Computed values

DFT-r2SCAN run on one H substituting for O in amorphous In-Ga-Zn oxide (In:Ga:Zn = 2:1:1), charge -1, with H bonded to Zn at 1.61 Å, Zn at 2.12 Å, In at 2.26 Å, and 2.52 Å from the nearest O (remark: a learned potential made the glass; this method's wavenumbers just missed their lab check) finished: highest harmonic vibrational frequency of H = 1621 cm⁻¹, net Bader charge of H = -0.46 e
DFT-r2SCAN run on H interstitial in amorphous InGaZnO4 (cooling rate 270 K/ps), charge -1, with H bonded to Ga at 1.57 Å, and 2.37 Å from the nearest O (remark: a learned potential made the glass; this method's wavenumbers just missed their lab check) finished: highest harmonic vibrational frequency of H = 1901 cm⁻¹, net Bader charge of H = -0.46 e
DFT-r2SCAN run on O vacancy holding one H in amorphous Ga-Zn oxide (Ga:Zn = 2:1), charge -1, with H bonded to Ga at 1.65 Å, Ga at 1.90 Å, and 2.45 Å from the nearest O (remark: a learned potential made the glass; this method's wavenumbers just missed their lab check) finished: highest harmonic vibrational frequency of H = 1574 cm⁻¹, net Bader charge of H = -0.47 e
DFT-r2SCAN run on H_i defect in amorphous In-Zn oxide, cation ratio In:Zn = 1:1, charge -1, with H bonded to In at 1.79 Å, and 2.86 Å from the nearest O (remark: a learned potential made the glass; this method's wavenumbers just missed their lab check) finished: highest harmonic vibrational frequency of H = 1532 cm⁻¹, net Bader charge of H = -0.42 e
DFT-r2SCAN run on H_i defect in amorphous In-Zn oxide, cation ratio In:Zn = 1:3, charge -1, with H bonded to Zn at 1.61 Å, Zn at 1.86 Å, and 2.61 Å from the nearest O (remark: a learned potential made the glass; this method's wavenumbers just missed their lab check) finished: highest harmonic vibrational frequency of H = 1571 cm⁻¹, net Bader charge of H = -0.43 e
DFT-r2SCAN run on one H substituting for O in amorphous In-Ga-Zn oxide (In:Ga:Zn = 1:1:2), charge -1, with H bonded to Zn at 1.66 Å, Zn at 1.78 Å, and 2.54 Å from the nearest O (remark: a learned potential made the glass; this method's wavenumbers just missed their lab check) finished: highest harmonic vibrational frequency of H = 1413 cm⁻¹, net Bader charge of H = -0.44 e
DFT-r2SCAN run on amorphous indium gallium zinc oxide (In:Ga:Zn = 4:2:3 in atomic ratio) with interstitial hydrogen, charge -1, with H bonded to Zn at 1.61 Å, Zn at 2.01 Å, and 2.33 Å from the nearest O (remark: a learned potential made the glass; this method's wavenumbers just missed their lab check) finished: highest harmonic vibrational frequency of H = 1545 cm⁻¹, net Bader charge of H = -0.41 e
DFT-r2SCAN run on an O vacancy holding one H in amorphous In-Ga oxide (In:Ga = 1:1), charge +1, with H bonded to In at 1.88 Å, In at 2.00 Å, and 2.58 Å from the nearest O (remark: a learned potential made the glass; this method's wavenumbers just missed their lab check) finished: highest harmonic vibrational frequency of H = 1273 cm⁻¹, net Bader charge of H = -0.42 e
DFT-r2SCAN run on an O vacancy holding one H in amorphous In-Ga-Zn oxide (In:Ga:Zn = 3:1:1), charge +1, with H bonded to In at 1.97 Å, In at 2.05 Å, and 2.55 Å from the nearest O (remark: a learned potential made the glass; this method's wavenumbers just missed their lab check) finished: highest harmonic vibrational frequency of H = 1192 cm⁻¹, net Bader charge of H = -0.48 e
DFT-r2SCAN run on H_i defect in amorphous Ga-Zn oxide, cation ratio Ga:Zn = 5:1, charge -1, with H bonded to Ga at 1.68 Å, Ga at 1.81 Å, and 2.44 Å from the nearest O (remark: a learned potential made the glass; this method's wavenumbers just missed their lab check) finished: highest harmonic vibrational frequency of H = 1535 cm⁻¹, net Bader charge of H = -0.47 e
DFT-r2SCAN run on amorphous indium gallium zinc oxide (In:Ga:Zn = 1:3:2 in atomic ratio) with interstitial hydrogen, charge -1, with H bonded to Ga at 1.77 Å, In at 1.91 Å, and 2.54 Å from the nearest O (remark: a learned potential made the glass; this method's wavenumbers just missed their lab check) finished: highest harmonic vibrational frequency of H = 1503 cm⁻¹, net Bader charge of H = -0.47 e
DFT-r2SCAN run on one H substituting for O in amorphous In-Ga-Zn oxide (In:Ga:Zn = 2:3:1), charge +1, with H bonded to Ga at 1.69 Å, In at 1.94 Å, and 2.55 Å from the nearest O (remark: a learned potential made the glass; this method's wavenumbers just missed their lab check) finished: highest harmonic vibrational frequency of H = 1576 cm⁻¹, net Bader charge of H = -0.46 e
DFT-r2SCAN run on H_i defect in amorphous In-Ga oxide, cation ratio In:Ga = 2:1, charge -1, with H bonded to Ga at 1.68 Å, In at 1.90 Å, and 2.30 Å from the nearest O (remark: a learned potential made the glass; this method's wavenumbers just missed their lab check) finished: highest harmonic vibrational frequency of H = 1508 cm⁻¹, net Bader charge of H = -0.40 e
DFT-r2SCAN run on amorphous indium gallium zinc oxide (In:Ga:Zn = 1:2:1 in atomic ratio) with interstitial hydrogen, charge -1, with H bonded to Ga at 1.61 Å, and 2.58 Å from the nearest O (remark: a learned potential made the glass; this method's wavenumbers just missed their lab check) finished: highest harmonic vibrational frequency of H = 1706 cm⁻¹, net Bader charge of H = -0.44 e
DFT-r2SCAN run on amorphous indium gallium zinc oxide (In:Ga:Zn = 3:2:1 in atomic ratio) with interstitial hydrogen, charge -1, with H bonded to In at 1.73 Å, and 2.56 Å from the nearest O (remark: a learned potential made the glass; this method's wavenumbers just missed their lab check) finished: highest harmonic vibrational frequency of H = 1744 cm⁻¹, net Bader charge of H = -0.34 e